ωB97M-V//ωB97X-D3(BJ) run on gaseous Mo(NtBu)H, name: (tert-butylimido)hydridomolybdenum finished: ground-state multiplicity = 4
ωB97M-V//ωB97X-D3(BJ) run on gaseous Hf(MeCp)(NMe2), name: (dimethylamido)(methylcyclopentadienyl)hafnium (remark: a ground state's spin is unsure; spin-contaminated) finished: ground-state multiplicity = 1
ωB97M-V//ωB97X-D3(BJ) run on gaseous Pd(allyl)⁻, rearranged, anion of: (allyl)palladium finished: ground-state multiplicity = 1
ωB97M-V//ωB97X-D3(BJ) run on gaseous Te(SH)⁻, anion of: (sulfanyl)tellurium finished: ground-state multiplicity = 1
ωB97M-V//ωB97X-D3(BJ) run on gaseous CFClBr⁻, anion of: bromochlorofluoromethyl radical finished: ground-state multiplicity = 1